Computed values

LDA gives MgCdScN (R3m) (remark: doubtful: it includes the strain energy of another functional's geometry) a total-energy difference E − E(ordered P2/m) of -191.9 meV per atom.